Relaxed structures from a DFT study of Cr on W's site at the 1/2⟨111⟩ 71° mixed dislocation in W (Im-3m)

They can include metastable forms and reference structures, such as a clean host or a free molecule. Learned potentials proposed many of the starting structures, and made any amorphous part.

The defect in the dipole's cell (CrW608), relaxed in PBEsol with the first 411 atoms held:
609
Lattice="37.532 0 -0.4553 1.2473 31.2353 0.4388 0 0 8.1959" pbc="T T T"
W 36.922 8.81 -0.157
W 25.342 1.913 -0.13
W 33.29 2.059 -0.055
W 29.279 4.149 -0.1
W 21.42 4.219 -0.142
W 37.208 4.397 -0.07
W 25.363 6.362 -0.116
W 33.159 6.452 -0.11
W 17.566 6.561 -0.118
W 29.231 8.595 -0.12
W 21.526 8.669 -0.101
W 17.797 11.057 -0.054
W 37.399 0.061 0.01
W 13.908 8.953 -0.039
W 6.756 9.249 0.12
W 10.371 11.446 0.058
W 6.653 13.708 0.131
W 2.994 11.273 0.212
W 22.564 31.059 0.244
W 3.523 6.744 0.343
W 30.574 30.956 0.372
W 3.838 2.419 0.469
W 34.691 28.949 0.456
W 7.911 0.322 0.568
W 7.907 4.784 0.565
W 15.943 0.062 0.672
W 20.04 2.066 0.737
W 11.978 2.424 0.666
W 35.546 11.012 0.735
W 27.98 1.911 0.811
W 24.043 4.155 0.781
W 31.907 4.207 0.823
W 16.131 4.413 0.751
W 27.957 6.356 0.797
W 20.171 6.474 0.792
W 35.771 6.537 0.798
W 12.288 6.76 0.789
W 24.091 8.611 0.802
W 31.803 8.641 0.783
W 16.423 8.842 0.838
W 20.313 10.959 0.836
W 35.968 2.169 0.872
W 12.826 11.303 0.92
W 16.62 13.393 0.892
W 16.709 17.959 0.935
W 9.076 9.259 1.008
W 9.16 13.718 0.997
W 12.926 15.843 0.955
W 9.161 18.182 1.005
W 5.337 20.39 1.029
W 12.977 20.359 0.983
W 1.452 22.523 1.033
W 16.852 22.491 0.982
W 9.16 22.655 1.008
W 13.052 24.835 1.013
W 5.264 24.85 1.003
W 1.271 26.945 0.972
W 17.036 26.93 1.043
W 9.16 27.111 1.008
W 5.193 29.272 0.968
W 13.122 29.267 1.047
W 5.451 11.428 1.072
W 1.678 13.475 1.123
W 5.385 15.907 1.051
W 1.591 18.018 1.079
W 21.138 28.942 1.104
W 1.912 8.925 1.174
W 25.244 30.956 1.188
W 2.36 4.516 1.311
W 6.277 6.861 1.318
W 33.258 31.059 1.315
W 2.561 0.18 1.399
W 6.558 2.53 1.437
W 37.383 29.07 1.386
W 10.575 0.283 1.526
W 14.682 2.297 1.61
W 10.719 4.663 1.593
W 22.698 1.971 1.667
W 30.627 1.967 1.747
W 26.66 4.128 1.707
W 18.784 4.309 1.671
W 34.549 4.293 1.742
W 22.768 6.404 1.702
W 30.556 6.389 1.712
W 14.949 6.658 1.708
W 26.66 8.584 1.707
W 18.968 8.748 1.732
W 34.368 8.715 1.682
W 11.452 9.096 1.848
W 15.3 11.17 1.795
W 15.421 15.735 1.838
W 7.911 11.514 1.931
W 11.654 13.638 1.864
W 7.902 15.95 1.929
W 11.69 18.141 1.892
W 15.507 20.279 1.878
W 7.886 20.421 1.924
W 4.017 22.598 1.932
W 11.729 22.629 1.912
W 15.649 24.765 1.923
W 7.863 24.883 1.917
W 3.912 27.032 1.891
W 11.777 27.084 1.933
W 7.839 29.327 1.903
W 4.376 9.074 2.019
W 4.16 13.613 1.998
W 4.102 18.114 1.963
W 15.78 29.173 1.978
W 19.877 31.177 2.043
W 0.517 11.131 2.072
W 27.909 30.916 2.146
W 0.861 6.637 2.158
W 35.952 31.177 2.249
W 5.245 0.282 2.342
W 1.129 2.289 2.257
W 5.096 4.655 2.27
W 9.261 2.533 2.429
W 13.256 0.18 2.469
W 17.369 2.176 2.541
W 9.531 6.867 2.54
W 25.342 1.913 2.602
W 29.279 4.149 2.632
W 21.42 4.219 2.59
W 13.451 4.529 2.555
W 25.363 6.362 2.616
W 33.159 6.452 2.622
W 17.566 6.561 2.614
W 29.231 8.595 2.612
W 21.526 8.669 2.631
W 36.922 8.81 2.575
W 37.399 0.061 2.742
W 33.29 2.059 2.677
W 37.208 4.397 2.662
W 13.908 8.953 2.693
W 17.797 11.057 2.678
W 14.137 13.515 2.74
W 10.371 11.446 2.79
W 10.42 15.925 2.807
W 14.206 18.062 2.78
W 6.628 18.173 2.849
W 10.435 20.409 2.82
W 6.588 22.644 2.835
W 14.294 22.57 2.815
W 2.66 24.786 2.824
W 10.456 24.877 2.831
W 6.541 27.09 2.815
W 2.529 29.18 2.769
W 10.478 29.326 2.844
W 6.756 9.249 2.852
W 2.994 11.273 2.944
W 6.653 13.708 2.863
W 2.88 15.809 2.904
W 2.798 20.323 2.869
W 14.401 27.02 2.856
W 18.451 29.062 2.905
W 22.564 31.059 2.976
W 3.523 6.744 3.075
W 30.574 30.956 3.104
W 3.838 2.419 3.201
W 34.69 28.949 3.188
W 7.911 0.322 3.3
W 7.907 4.784 3.297
W 15.943 0.062 3.404
W 11.978 2.424 3.398
W 27.98 1.911 3.543
W 20.04 2.066 3.469
W 24.043 4.155 3.513
W 16.131 4.413 3.483
W 27.957 6.356 3.529
W 20.171 6.474 3.524
W 35.771 6.537 3.53
W 12.288 6.76 3.521
W 24.091 8.611 3.534
W 31.803 8.641 3.515
W 35.546 11.012 3.467
W 35.968 2.169 3.604
W 31.907 4.207 3.555
W 16.423 8.842 3.57
W 20.313 10.959 3.568
W 16.62 13.393 3.624
W 9.076 9.259 3.741
W 12.826 11.303 3.652
W 9.16 13.718 3.729
W 12.926 15.843 3.687
W 16.709 17.959 3.667
W 9.161 18.182 3.737
W 12.977 20.359 3.715
W 16.852 22.491 3.714
W 9.16 22.655 3.74
W 13.052 24.835 3.745
W 5.264 24.85 3.735
W 1.271 26.945 3.704
W 9.16 27.111 3.74
W 5.193 29.272 3.7
W 5.451 11.428 3.804
W 5.385 15.907 3.783
W 1.591 18.018 3.811
W 5.337 20.39 3.761
W 1.452 22.523 3.765
W 17.036 26.93 3.775
W 21.138 28.942 3.835
W 13.122 29.267 3.779
W 1.912 8.925 3.906
W 1.678 13.475 3.855
W 25.244 30.956 3.92
W 2.36 4.516 4.043
W 6.277 6.861 4.05
W 33.258 31.059 4.047
W 2.561 0.18 4.131
W 37.383 29.07 4.118
W 6.558 2.53 4.169
W 10.576 0.283 4.258
W 14.682 2.297 4.342
W 10.719 4.663 4.325
W 22.698 1.971 4.399
W 26.66 4.128 4.439
W 18.784 4.309 4.403
W 22.768 6.404 4.434
W 30.556 6.389 4.444
W 14.949 6.658 4.44
W 26.66 8.584 4.439
W 34.368 8.715 4.414
W 30.627 1.967 4.479
W 34.549 4.293 4.474
W 18.968 8.748 4.464
W 15.3 11.17 4.526
W 11.452 9.096 4.58
W 11.655 13.638 4.596
W 15.421 15.735 4.57
W 11.69 18.141 4.624
W 15.507 20.279 4.61
W 11.729 22.629 4.644
W 7.863 24.883 4.649
W 3.912 27.032 4.623
W 7.839 29.327 4.635
W 7.911 11.514 4.663
W 4.16 13.613 4.73
W 7.902 15.95 4.661
W 4.102 18.114 4.695
W 7.886 20.421 4.656
W 4.017 22.598 4.664
W 15.649 24.765 4.655
W 11.777 27.084 4.665
W 15.78 29.173 4.71
W 4.376 9.074 4.751
W 0.517 11.131 4.804
W 19.877 31.177 4.775
W 0.861 6.637 4.89
W 27.908 30.916 4.878
W 1.129 2.289 4.989
W 5.096 4.655 5.002
W 35.952 31.177 4.981
W 5.245 0.282 5.074
W 13.256 0.18 5.201
W 9.261 2.533 5.161
W 25.342 1.913 5.334
W 17.369 2.176 5.273
W 21.42 4.219 5.322
W 13.451 4.529 5.287
W 25.363 6.362 5.348
W 17.566 6.561 5.346
W 9.53 6.866 5.272
W 29.231 8.595 5.344
W 36.922 8.81 5.307
W 33.29 2.059 5.409
W 29.279 4.149 5.364
W 37.207 4.397 5.394
W 33.159 6.452 5.354
W 21.526 8.669 5.363
W 13.908 8.953 5.425
W 17.797 11.057 5.41
W 37.399 0.061 5.474
W 10.371 11.446 5.522
W 14.137 13.515 5.472
W 10.42 15.925 5.539
W 14.206 18.062 5.511
W 14.294 22.57 5.547
W 6.541 27.09 5.547
W 2.529 29.18 5.501
W 6.756 9.249 5.584
W 6.653 13.708 5.595
W 2.88 15.809 5.636
W 6.628 18.173 5.581
W 2.798 20.323 5.601
W 10.435 20.409 5.552
W 6.588 22.644 5.567
W 2.66 24.786 5.556
W 10.456 24.877 5.563
W 14.401 27.02 5.588
W 18.451 29.062 5.637
W 10.478 29.326 5.576
W 2.994 11.273 5.676
W 22.564 31.059 5.708
W 3.523 6.744 5.807
W 30.574 30.956 5.836
W 3.838 2.419 5.933
W 34.69 28.949 5.92
W 7.911 0.322 6.032
W 7.907 4.784 6.029
W 15.943 0.062 6.136
W 11.978 2.424 6.13
W 20.04 2.066 6.201
W 24.043 4.155 6.245
W 16.131 4.413 6.215
W 31.803 8.641 6.246
W 35.546 11.012 6.199
W 27.98 1.911 6.275
W 35.968 2.169 6.336
W 31.907 4.207 6.287
W 27.957 6.356 6.261
W 20.171 6.474 6.256
W 35.771 6.537 6.262
W 12.288 6.76 6.253
W 24.091 8.611 6.266
W 16.423 8.842 6.302
W 20.313 10.959 6.3
W 12.826 11.303 6.384
W 16.62 13.393 6.356
W 12.926 15.843 6.419
W 16.709 17.959 6.399
W 12.977 20.359 6.447
W 16.852 22.491 6.446
W 1.271 26.945 6.436
W 5.193 29.272 6.432
W 9.076 9.26 6.472
W 5.451 11.428 6.536
W 9.16 13.718 6.46
W 5.385 15.907 6.515
W 1.591 18.018 6.543
W 9.161 18.182 6.469
W 5.337 20.39 6.493
W 1.452 22.523 6.497
W 9.16 22.655 6.472
W 13.052 24.835 6.477
W 5.264 24.85 6.467
W 17.036 26.93 6.507
W 9.16 27.111 6.472
W 13.122 29.267 6.511
W 1.912 8.925 6.638
W 1.678 13.475 6.587
W 21.138 28.942 6.567
W 25.244 30.956 6.652
W 2.36 4.516 6.775
W 6.277 6.861 6.782
W 33.258 31.059 6.779
W 2.561 0.18 6.863
W 6.558 2.53 6.901
W 37.383 29.07 6.85
W 10.575 0.283 6.99
W 22.698 1.971 7.132
W 14.682 2.297 7.074
W 18.784 4.309 7.135
W 10.719 4.663 7.057
W 34.368 8.715 7.146
W 30.627 1.967 7.211
W 26.66 4.128 7.171
W 34.549 4.293 7.206
W 22.768 6.404 7.166
W 30.556 6.389 7.176
W 14.949 6.658 7.172
W 26.66 8.584 7.171
W 18.968 8.748 7.196
W 11.452 9.096 7.312
W 15.3 11.17 7.259
W 11.654 13.638 7.328
W 15.421 15.735 7.302
W 15.507 20.279 7.342
W 7.911 11.514 7.395
W 7.902 15.95 7.393
W 4.102 18.114 7.427
W 11.69 18.141 7.356
W 7.886 20.421 7.388
W 4.017 22.598 7.396
W 11.729 22.629 7.376
W 15.649 24.765 7.387
W 7.863 24.883 7.381
W 3.912 27.032 7.355
W 11.777 27.084 7.397
W 15.78 29.173 7.442
W 7.839 29.327 7.367
W 4.376 9.074 7.483
W 0.517 11.131 7.536
W 4.16 13.613 7.462
W 19.877 31.177 7.507
W 0.861 6.637 7.622
W 27.909 30.916 7.61
W 1.129 2.289 7.721
W 5.096 4.655 7.734
W 35.952 31.177 7.713
W 5.245 0.282 7.806
W 13.256 0.18 7.933
W 9.261 2.532 7.893
W 17.369 2.176 8.005
W 13.451 4.529 8.019
W 9.531 6.866 8.004
W 14.137 13.515 8.204
W 14.206 18.062 8.244
W 2.529 29.18 8.234
W 10.42 15.925 8.271
W 6.628 18.173 8.313
W 2.798 20.323 8.333
W 10.435 20.409 8.284
W 6.588 22.644 8.299
W 14.294 22.57 8.279
W 2.66 24.786 8.288
W 10.456 24.877 8.295
W 14.401 27.02 8.32
W 6.541 27.09 8.279
W 10.478 29.326 8.308
W 2.88 15.809 8.368
W 18.451 29.062 8.369
W 33.021 10.917 -0.155
W 36.725 13.342 -0.213
W 25.386 10.832 -0.106
W 29.191 13.07 -0.135
W 21.615 13.179 -0.066
W 26.291 24.36 0.176
W 22.371 26.708 0.159
W 26.56 28.704 0.285
W 30.721 26.579 0.445
W 35.297 20.108 0.642
W 34.956 24.6 0.555
W 35.43 15.556 0.689
W 31.65 17.632 0.716
W 31.432 22.161 0.693
W 27.934 10.82 0.79
W 24.132 13.101 0.822
W 31.716 13.127 0.751
W 27.919 15.299 0.785
W 24.177 17.607 0.849
Cr 27.909 19.714 0.782
W 20.402 15.506 0.875
W 20.527 20.07 0.919
W 24.382 22.139 0.867
W 20.874 24.579 1.006
W 25.104 26.571 1.12
W 29.261 28.706 1.278
W 29.541 24.367 1.393
W 33.458 26.721 1.403
W 37.803 20.227 1.523
W 33.901 22.312 1.538
W 37.58 24.7 1.461
W 34.228 13.222 1.635
W 37.919 15.685 1.569
W 34.136 17.766 1.59
W 30.325 19.806 1.628
W 30.482 10.85 1.685
W 22.844 10.882 1.73
W 26.66 13.061 1.709
W 30.432 15.337 1.662
W 26.676 17.548 1.707
W 26.758 21.94 1.689
W 19.112 13.28 1.779
W 22.898 15.399 1.758
W 19.203 17.847 1.822
W 23.004 19.936 1.793
W 19.401 22.396 1.876
W 23.534 24.476 1.924
W 19.69 26.825 1.963
W 23.843 28.813 2.048
W 27.912 26.448 2.148
W 31.98 28.818 2.246
W 36.143 26.841 2.329
W 36.427 22.427 2.416
W 32.294 24.491 2.371
W 36.725 13.342 2.519
W 32.937 15.433 2.541
W 36.624 17.899 2.472
W 32.807 19.966 2.497
W 25.386 10.832 2.626
W 33.021 10.917 2.577
W 29.191 13.069 2.597
W 25.405 15.321 2.637
W 29.161 17.541 2.576
W 25.462 19.79 2.648
W 29.061 21.978 2.591
W 21.615 13.179 2.666
W 17.912 15.62 2.723
W 21.689 17.726 2.705
W 18.026 20.183 2.768
W 21.918 22.285 2.753
W 18.255 24.677 2.831
W 26.294 24.355 2.899
W 22.372 26.708 2.891
W 26.56 28.704 3.017
W 30.721 26.579 3.177
W 34.956 24.601 3.287
W 35.43 15.555 3.421
W 31.654 17.63 3.446
W 35.295 20.108 3.372
W 31.436 22.163 3.425
W 27.934 10.82 3.522
W 31.716 13.127 3.483
W 27.919 15.295 3.515
W 27.91 19.724 3.491
W 24.132 13.102 3.553
W 20.402 15.506 3.607
W 24.172 17.604 3.58
W 24.377 22.141 3.595
W 20.525 20.07 3.652
W 20.874 24.579 3.738
W 25.106 26.569 3.851
W 29.261 28.707 4.01
W 29.535 24.371 4.127
W 33.457 26.72 4.135
W 37.58 24.7 4.192
W 37.919 15.685 4.301
W 34.137 17.765 4.322
W 37.803 20.226 4.255
W 33.902 22.312 4.27
W 30.482 10.85 4.417
W 26.659 13.06 4.441
W 34.228 13.223 4.367
W 30.433 15.337 4.394
W 26.665 17.528 4.446
W 30.36 19.809 4.371
W 26.747 21.97 4.434
W 22.844 10.882 4.462
W 19.112 13.28 4.511
W 22.897 15.398 4.49
W 23.003 19.936 4.526
W 19.203 17.847 4.554
W 19.401 22.396 4.608
W 23.535 24.476 4.656
W 19.69 26.825 4.695
W 23.844 28.812 4.78
W 27.912 26.451 4.881
W 31.98 28.818 4.978
W 36.427 22.427 5.147
W 32.294 24.491 5.103
W 36.143 26.841 5.061
W 36.624 17.898 5.203
W 32.818 19.966 5.233
W 33.021 10.917 5.309
W 29.191 13.069 5.329
W 36.725 13.342 5.251
W 32.937 15.432 5.274
W 29.163 17.537 5.316
W 29.062 21.981 5.328
W 25.386 10.832 5.357
W 21.615 13.179 5.398
W 25.403 15.319 5.371
W 21.689 17.726 5.438
W 25.459 19.792 5.39
W 17.912 15.62 5.455
W 18.027 20.183 5.501
W 21.918 22.285 5.485
W 26.297 24.365 5.638
W 18.256 24.677 5.563
W 22.372 26.708 5.623
W 26.56 28.704 5.749
W 30.719 26.577 5.909
W 34.957 24.6 6.019
W 35.299 20.107 6.105
W 31.715 13.129 6.215
W 35.43 15.556 6.153
W 31.654 17.629 6.181
W 31.437 22.162 6.161
W 27.934 10.82 6.254
W 24.132 13.101 6.286
W 27.919 15.295 6.25
W 20.402 15.506 6.34
W 24.173 17.604 6.315
W 27.909 19.725 6.27
W 24.377 22.141 6.331
W 20.529 20.07 6.385
W 20.874 24.58 6.47
W 25.104 26.572 6.584
W 29.261 28.706 6.742
W 29.539 24.362 6.866
W 37.58 24.7 6.924
W 33.457 26.721 6.867
W 37.919 15.685 7.033
W 37.804 20.227 6.987
W 33.903 22.313 7.003
W 30.482 10.85 7.149
W 34.228 13.222 7.099
W 30.431 15.339 7.128
W 34.138 17.765 7.055
W 30.357 19.808 7.112
W 22.844 10.881 7.194
W 26.66 13.06 7.173
W 19.112 13.28 7.243
W 22.897 15.399 7.222
W 26.667 17.532 7.187
W 26.749 21.967 7.171
W 19.204 17.848 7.286
W 23.014 19.936 7.262
W 19.402 22.396 7.34
W 23.535 24.476 7.389
W 19.69 26.826 7.427
W 23.843 28.813 7.512
W 27.912 26.448 7.614
W 31.98 28.818 7.71
W 32.294 24.491 7.835
W 36.143 26.84 7.793
W 36.624 17.898 7.936
W 36.427 22.428 7.88
W 32.936 15.433 8.006
W 32.817 19.966 7.966
W 25.404 15.32 8.104
W 29.151 17.558 8.056
W 25.494 19.789 8.133
W 29.052 21.952 8.072
W 17.912 15.62 8.187
W 21.69 17.726 8.17
W 18.026 20.183 8.232
W 21.92 22.285 8.217
W 18.256 24.677 8.295
